Simulation summary

[LDA (VWN)] Sn2Cu3Ag2Pd in Pm, #6, +1.5% shear strain between [010] and [001]: DOS near EF (about ±0.2 eV) = 0.303 states/eV per atom
[DFT-PBE] WTaSe4, 2D slab, on the lattice of TaWS4: DOS near EF (about ±0.2 eV) = 0.652 states/eV per atom